BiPoCl (P3m1, no. 156) by r²SCAN+rVV10 → energy above hull 0.0 meV/atom, cohesive energy 2.77 eV/atom, density 7.48 g/cm³, formation energy with spin-orbit coupling -0.586 eV/atom
Sc$_{3}$Ge$_{7}$ (Cmmm, no. 65), (010) facet, half a layer of Ge termination above Sc and, on the other side, half a layer of Ge termination above ScGe by DFT-r2SCAN → mean surface energy 0.82 J/m², mean tensile surface stress averaged over directions 1.4 N/m
CaCu$_{3}$O$_{4}$ (Pm$\bar{3}$n, no. 223), (100) facet, half a layer of CaCu$_{2}$ termination above CuO$_{4}$ by DFT-r2SCAN → outer atoms move out from slab middle (Ca) -0.13 Å, outer atoms move out from slab middle (Cu) -0.92 Å
La2OSeF2 (R-3m), O vacancy by DFT-HSE06 (remark: further charges may be stable) → transition level above valence band (+2/+1) 2.10 eV, transition level below conduction band (+2/+1) 1.67 eV, transition level above valence band (+1/0) 3.13 eV, transition level below conduction band (+1/0) 0.63 eV, transition level above valence band (0/-1) 3.13 eV, transition level below conduction band (0/-1) 0.63 eV
tilasite (CaMg(AsO$_{4}$)F), (11$\bar{1}$) facet, Ca termination above O and, on the other side, F termination above Mg by DFT-r2SCAN → mean surface energy 0.92 J/m², filled surface states above valence top 0.22 eV, mean tensile surface stress averaged over directions -0.4 N/m
CuInGeSe$_{4}$ (I$\bar{4}$, no. 82), (100) facet, half a layer of Se termination above half a layer of Se and CuInGe by r²SCAN+rVV10 → surface energy 0.56 J/m2
m-ZrO$_{2}$, yttrium substitutional on zirconium next to a germanium substitutional on zirconium (YZr–GeZr) by PBE0 (remark: the host may rearrange around Ge_Zr–Y_Zr(+1)) → binding energy (positive if they attract) (Ge_Zr(+1) + Y_Zr(0) → Ge_Zr–Y_Zr(+1)) 0.45 eV
Ga(NH$_{3}$)F$_{3}$ (Aem2, no. 39), (102) facet, half a layer of F termination above NH$_{2}$ and, on the other side, half a layer of F termination above F by r²SCAN+rVV10 → mean surface energy 0.63 J/m², mean tensile surface stress averaged over directions 0.4 N/m
TiNb$_{4}$S$_{8}$ (P6$_{3}$/mmc, no. 194), (0001) facet, 4 S termination above 4 Nb by DFT-r2SCAN → work function 6.15 eV
La$_{2}$Si$_{3}$O$_{9}$ (C2/m, no. 12), (100) facet, O termination above LaO, from the bulk band edges by DFT-HSE06 → electron affinity 0.73 eV
ScCo3Si2 (P6/mmm), (0001) surface, ending in half a plane of ScSi2 over 3 Co by DFT-r2SCAN → outer atoms move out from slab middle (Sc) -0.51 Å, outer atoms move out from slab middle (Si) -0.07 Å
Ba2PdAs2 (C2/m), (001) surface, ending in Ba over As and Pd by r²SCAN+rVV10 → work function 2.68 eV
Zn$_{2}$Ge$_{3}$O$_{8}$ (P4$_{3}$32, no. 212), Ge–Zn antisite pair, charge: 0 by DFT-r2SCAN → energy to exchange two nearby atoms 2.02 eV
tetragonal SrTiO$_{3}$, ruthenium hopping between interstitial positions, net charge +4, unpaired electrons: 2 by DFT-HSE06 (remark: The search reached its limit of time before it had tried every likely hop, so a lower path is likelier than usual; The test that the top is a first-order saddle didn't settle) → migration barrier (in all three dimensions) 0.64 eV
Rh2As (Fm-3m) by DFT-r2SCAN → nearest neighbours (Rh–As) 2.46 Å
Bi$_{2}$AlSe$_{2}$BrCl$_{4}$ (P$\bar{1}$, no. 2), (101) facet, half a layer of Br termination above Cl, from the bulk band edges by DFT-HSE06 → ionization potential 7.05 eV
Mg$_{2}$VO$_{3}$(PO$_{4}$) (Cm, no. 8), neutral oxygen vacancy ($\mathrm{Vac_{O}}$), 2a site (0.52, 0, 0.53), O-rich conditions by DFT-r2SCAN → formation energy 4.25 eV
patronite VS$_{4}$ (C2/c, no. 15), (010) facet, S termination above 2 S by r²SCAN+rVV10 → moment within spheres of topmost atoms (V) 0.96 μB
L21 Ru$_{2}$TiSn, (111) facet, half a layer of Ti termination above Ru by DFT-r2SCAN → tensile surface stress averaged over directions -0.4 N/m
AgZnAlF6 (P-31c), F vacancy by r²SCAN with HSE06 band edges → transition level above valence band (+1/-1) 3.05 eV, transition level below conduction band (+1/-1) 1.59 eV
Ti$_{6}$SiN$_{4}$ (Cmcm, no. 63), (130) facet, half a layer of Si termination above Ti by DFT-r2SCAN → work function 3.51 eV
AgHg$_{2}$GaS$_{4}$ (I$\bar{4}$2m, no. 121), mercury vacancy (VHg) by r²SCAN with HSE06 band edges (remark: further charges may be stable) → unpaired electrons (charge +4) 0.00, unpaired electrons (charge +2) 0.00, unpaired electrons (charge -1) 1, unpaired electrons (charge -2) 0.00
C$_{6}$H$_{4}$Cl$_{2}$CuN$_{2}$S (P2$_{1}$/m, no. 11), (010) facet, Cl termination above Cu and, on the other side, H termination above C by r²SCAN+rVV10 → mean surface energy 0.26 J/m², empty surface states below conduction bottom 0.68 eV, mean tensile surface stress averaged over directions 0.7 N/m
Sc$_{2}$SeS$_{2}$ (Immm, no. 71), selenium vacancy (VSe), growth conditions most conducive to defect formation by r²SCAN with HSE06 band edges (remark: further charges may be stable) → formation energy with Fermi level at valence band top (charge +2) -0.87 eV, formation energy with Fermi level at valence band top (charge +1) 1.03 eV
HoNbO$_{4}$ (C2/c, no. 15), (010) facet, 2 O termination above Ho by DFT-r2SCAN → surface energy 0.85 J/m2
PNF$_{2}$ (Cmc2$_{1}$, no. 36), sulfur substitutional on fluorine (SF), growth conditions most conducive to defect formation by r²SCAN+rVV10 with HSE06 band edges → formation energy with Fermi level at valence band top (charge +1) 0.07 eV, formation energy with Fermi level at valence band top (charge 0) 2.02 eV, formation energy with Fermi level at valence band top (charge -1) 5.33 eV
alpha-GeTe, (11$\bar{2}$0) facet, GeTe termination above GeTe, from the bulk band edges by DFT-HSE06 → ionization potential 4.63 eV
Mg2HfO4 (C2/m), Mg on Hf's site by r²SCAN with HSE06 band edges (remark: further charges may be stable) → unpaired electrons (charge -1) 1, unpaired electrons (charge -2) 0.00
Mg$_{4}$SnSe$_{6}$ (Cc, no. 9), vanadium substitutional on tin by r²SCAN+rVV10 with HSE06 band edges → emission width at 300 K (electron capture at charge +1) 0.35 eV
Mg$_{5}$Se$_{4}$S (Immm, no. 71), neutral sulfur vacancy (VS), μ_S at the S-rich limit by DFT-r2SCAN → unrelaxed formation energy 4.82 eV, change of net moment 0.0 μB
Sr$_{2}$PO$_{3}$N (Pnma, no. 62), nitrogen vacancy (VN) by r²SCAN with HSE06 band edges → unpaired electrons (charge +2) 1, unpaired electrons (charge +1) 0.00, unpaired electrons (charge 0) 1, unpaired electrons (charge -1) 0.00
cubic diamond (C), substitutional silver (AgC), growth conditions most conducive to defect formation by r²SCAN with HSE06 band edges → formation energy with Fermi level in mid gap 15.04 eV